First-principles data

| crystal | case | method | remark | C_Q (e²qQ/h) of ¹⁷O [MHz] |
|---|---|---|---|---|
| amorphous form of InGaZnO4 | O atom (bonded to 2 Ga and 2 Zn; 3.14 Å from the defect) at an O vacancy (charge 0; the missing O was bonded to 1 In and 3 Ga; nearest metals Ga at 1.8 Å, Ga at 2.3 Å, Ga at 2.3 Å, In at 2.4 Å and Ga at 3.6 Å) | LAK on r²SCAN geometries | such values missed their lab check; a learned potential made the glass; it may ionize in a larger cell | -4.09 |